| crystal | symmetry | functional | electron effective mass [m_e] |
|---|---|---|---|
| ordered In₀.₃₇₅Ga₀.₆₂₅P | Pm | r2SCAN meta-GGA | 0.17 |